DFT results

## Ti3Ag2Al4 (space group Cmmm)
DFT (r2SCAN) results
volume: 16.2 Å³/atom

## HfZrC2 (space group R-3m)
DFT (r2SCAN) results
volume: 12.8 Å³/atom

## Ni8Zn3In3Sn10 (space group R3m)
DFT (r2SCAN) results
volume: 18.7 Å³/atom

## Be2GaGeSiN5 (space group C2)
DFT (r2SCAN) results
volume: 9.3 Å³/atom